r2SCAN, contact part run on orthorhombic Al₂FeLu [No. 63], element: Fe finished: Fermi contact hyperfine field at Fe = 5.3 T
GW (G0W0 from r2SCAN) run on AgP2 [P21/c] finished: computed bandgap = 1.1 eV
r²SCAN run on monoclinic CCu₂ScW [No. 12] finished: enthalpy of formation = -0.2 eV atom⁻¹
r²SCAN run on trigonal Be₄CaMgP₄ [No. 164] finished: elastic shear modulus = 64 GPa, E = 156 GPa
HSE run on tetragonal AlCuGaN₄P [No. 82] finished: computed bandgap = 2.8 eV
r2SCAN+rVV10 run on tetragonal Ag₂As₄Fe₃Hf [No. 99] finished: average volume per atom = 16 Å³ per atom
r²SCAN run on orthorhombic Ca₂GaInN₂O [No. 62] finished: enthalpy of formation = -1.3 eV atom⁻¹
r2SCAN+rVV10 run on Al2MoTe4 [C2/m] finished: enthalpy of formation = -0.4 eV atom⁻¹